First-principles data

According to DFT-r2SCAN, K₅OsO₆ [C2/m, #12] has a dNN(Os–O) of 1.86 Å and a dNN(K–O) of 2.59 Å.
At the DFT-r2SCAN level, Tm₈Rh₅C₁₂ [C2/m, #12] shows a smallest carbon–carbon separation d_min of 1.29 Å, a dNN(Rh–C) of 1.95 Å and a dNN(Tm–C) of 2.29 Å.
According to DFT-r2SCAN, Y₁₀Ge₃Te₃ [P6̄2m, #189] has a dNN(Y–Ge) of 2.97 Å, a dNN(Y–Te) of 3.00 Å and a smallest yttrium–yttrium separation d_min of 3.03 Å.
At the DFT-r2SCAN level, CrPd₁₂Te₃ [P4/mmm, #123] shows a dNN(Cr–Pd) of 2.77 Å, a smallest palladium–palladium separation d_min of 2.77 Å and a dNN(Pd–Te) of 2.78 Å.
According to DFT-r2SCAN, ThSn2 [Cmcm] has a smallest tin–tin separation d_min of 2.98 Å and a dNN(Th–Sn) of 3.24 Å.
According to DFT-r2SCAN, SrCaNi2P2 [P-3m1] has a dNN(Ni–P) of 2.23 Å, a dNN(Ca–P) of 3.05 Å and a dNN(Sr–Ni) of 3.18 Å.
At the DFT-r2SCAN level, Y₄Ga₂O₉ [P2₁/c, #14] shows a dNN(Ga–O) of 1.80 Å and a dNN(Y–O) of 2.20 Å.
At the r²SCAN+rVV10 level, Ba3Si [Pnma] shows a dNN(Ba–Si) of 3.30 Å.
According to DFT-r2SCAN, MgCrIr₄Ga₂ [P4/mmm, #123] has a dNN(Cr–Ir) of 2.60 Å, a dNN(Ir–Ga) of 2.60 Å and a dNN(Mg–Ir) of 2.65 Å.
At the DFT-r2SCAN level, SrAu₂ZnGa [I4̄m2, #119] shows a dNN(Au–Ga) of 2.61 Å, a dNN(Au–Zn) of 2.61 Å and a dNN(Sr–Au) of 3.39 Å.
According to DFT-r2SCAN, CsCl-type LiPd [Pm-3m] has a dNN(Li–Pd) of 2.56 Å.
According to r²SCAN+U, cobalt metagermanate [R3̄, #148] has a dNN(Ge–O) of 1.87 Å and a dNN(Co–O) of 2.02 Å.
According to DFT-r2SCAN, Zr₄Co₃Cu [Pmm2, #25] has a dNN(Co–Cu) of 2.60 Å and a dNN(Zr–Co) of 2.61 Å.
According to DFT-r2SCAN, BaSr₂F₈ [Cm, #8] has a smallest fluorine–fluorine separation d_min of 1.95 Å, a dNN(Sr–F) of 2.37 Å and a dNN(Ba–F) of 2.65 Å.
According to DFT-r2SCAN, Y₄Ni₃Al [Pmm2, #25] has a dNN(Ni–Al) of 2.55 Å, a smallest nickel–nickel separation d_min of 2.55 Å and a dNN(Y–Ni) of 2.79 Å.
At the r²SCAN+U level, Ag(VO)₂(PO₄)₂ [P2₁/c, #14] shows a dNN(P–O) of 1.51 Å, a dNN(V–O) of 1.59 Å and a dNN(Ag–O) of 2.26 Å.